Calculated properties

At the DFT-r2SCAN level, Na3Sr3Sb2Bi(10-10) surface (space group P-62m, no. 189) (film thickness 7.1 Å) shows a calculated smallest direct gap of 0.583 eV.
At the DFT-HSE06 level, Pd2Si (space group Fm-3m) shows a density of states within about 0.2 eV of the Fermi level of 0.509 states/eV per atom and a mean Fermi velocity of 6.418 10⁵ m/s.
At the MS2 level, the (11-20) surface plane of lead tin telluride (PbSnTe2) (space group R3m, no. 160) (film thickness 6.6 Å) (remark: doubtful: it includes the strain energy of another functional's geometry) shows a surface energy of 0.32 J/m².
According to DFT-PBEsol, the (100) surface plane of Mg-W-Rh compound Mg3WRh4 (space group I4/mmm, no. 139) (film thickness 4.3 Å) has a work function of 4.00 eV.
According to BEEF-vdW, the (11-20) surface of Ru2Co3Ni2 (space group R3m) (6.4 Å film) has a net moment of 0.99 μB per atom.
According to DFT-PBEsol, the point defect S(As) (site 3 of 3) in In6AlPAs6 (space group Imm2, no. 44) (site fraction 1/12) has a calculated gap between filled and empty levels of 0.000 eV.
According to DFT-HSE06, the neutral point defect Zr(Pd) (site 2 of 3) in Zr-Pd compound Zr3Pd5 (space group P4/mmm, no. 123) (supercell of 32 atoms) has a density of states within about 0.4 eV of the Fermi level of 0.511 states/eV per atom.
According to DFT-HSE06, ZnGa2S2Te2 (space group P1, no. 1) has a mean electron mass of 0.19 electron masses.
According to DFT-PBEsol, a neutral Ni vacancy in Ni2SnSb (space group P-6m2) (32-atom cell) has a density of states within about 0.4 eV of the Fermi level of 0.496 states/eV per atom.
According to DFT-r2SCAN, the neutral point defect Cu(i) in TlGeSbBr6 (space group P312, no. 149) (27-atom supercell, referenced to the pure elements) has a defect formation energy of 2.24 eV.
At the DFT-r2SCAN level, the Pt-Ga-Al compound Pt2Ga2Al (space group P-3m1, no. 164) shows a density of states within about 0.4 eV of the Fermi level of 0.184 states/eV per atom.
According to HSEsol, the (110) surface of Cu4As (space group I4/m) (12.3 Å film) (remark: doubtful: it includes the strain energy of another functional's geometry) has a surface energy of 1.43 J/m².
According to r2SCAN+rVV10, Fe5CoPdPt3 (space group Pmm2) has a density of states within about 0.4 eV of the Fermi level of 0.683 states/eV per atom, a spin polarisation near the Fermi level of -65.16 % and a largest spin moment on one atom of 3.328 μB.
At the rVV10 level, iron niobium sulfide (FeNb2S6) (space group Cm, no. 8) shows a calculated band gap of 1.07 eV.
According to HSE03, the (100) surface of La2NiGaSi2 (space group Imm2) (6.2 Å film) has a work function of 3.65 eV.
According to DFT-PBEsol, the point defect Al(Ga) in Hf-Co-Ni-Ga compound HfCoNiGa (space group F-43m, no. 216) (site fraction 1/8) has a density of states within about 0.4 eV of the Fermi level of 0.795 states/eV per atom, a net spin moment of the cell of 0.725 μB and a largest spin moment on one atom of 0.076 μB.
At the DFT-HSE06 level, the Ag-Cu compound Ag9Cu (space group C2/m, no. 12) shows a density of states within about 0.2 eV of the Fermi level of 0.232 states/eV per atom.
According to r2SCAN+D3(BJ)-ATM, Li2BaGeO4 (space group I-42m) (remark: doubtful: it includes the strain energy of another functional's geometry) has an energy of formation of -2.41 eV per atom.
According to DFT-PBEsol, palladium silver sulfide (PdAgS4) (space group P2/c, no. 13) has an energy of formation of -0.14 eV per atom.
At the DFT-PBEsol level, scandium molybdenum carbide (ScMoC2) (space group P63/mmc, no. 194) shows a density of states within about 0.2 eV of the Fermi level of 0.624 states/eV per atom, a shear modulus (Hill average) of 112.7 GPa, a Young's modulus (Hill average) of 295.2 GPa, an elastic constant C11 of 452.0 GPa, an elastic constant C12 of 129.3 GPa and an elastic constant C13 of 186.9 GPa.
At the r2SCAN+rVV10 level, post-perovskite NaCoF3(110) surface (film thickness 5.7 Å) shows an ionization potential of 4.92 eV.
According to DFT-r2SCAN, the neutral point defect v(La) (next to 6 Se) in La3Se2S (space group P-3m1, no. 164) (24-atom supercell, referenced to the pure elements) has a defect formation energy of 1.83 eV.
According to rVV10, Te substituting for I in Zr2IBr5 (space group Amm2) (1 in 4) has a substitution energy of 0.67 eV.
At the DFT-HSE06 level, Cs3Bi3S3Te2Se (space group Cm) shows a volume of 34.6 Å³ per atom.
At the PET-OMat-S (machine-learned potential) level, the neutral point defect Ti(Ga) (site 3 of 4) in Sc-Ti-Ga compound Sc2TiGa9 (space group P4/mmm, no. 123) (24-atom supercell, referenced to the pure elements) shows a defect formation energy of 0.25 eV.
At the DFT-HSE06 level, the (100) surface plane of Fe-Pt-Ni compound Fe3Pt2Ni (space group C2/m, no. 12) (film thickness 6.4 Å) shows a density of states within about 0.2 eV of the Fermi level of 0.332 states/eV per atom, a spin polarisation near the Fermi level of -33.31 % and a largest spin moment on one atom of 3.505 μB.
According to DFT (LDA), the (100) surface of Al5PSb4 (space group I-4) (19.0 Å film) has a calculated smallest direct gap of 0.577 eV.
According to WC, zirconium copper silicide (Zr3Cu4Si4) (space group C2/m, no. 12) has a density of states within about 0.4 eV of the Fermi level of 0.423 states/eV per atom.
At the r2SCAN+D3(BJ)-ATM level, ordered Mg0.5Zn0.5Te (space group Pna21, no. 33) shows a volume of 30.7 Å³ per atom.
At the SevenNet-l3i5 (machine-learned potential) level, HfTi2C2N(110) surface (space group I4mm, no. 107) (film thickness 6.6 Å) shows a surface energy of 1.67 J/m².
According to DFT-r2SCAN, the Mg-Rh-Ni-In compound Mg3Rh2NiIn3 (space group P-62m, no. 189) has a lattice constant a of 7.575 Å and a lattice constant c of 3.148 Å.
According to DFT-HSE06, L12 Ni3Ge(311) surface (film thickness 5.3 Å) has a calculated band gap of 0.00 eV.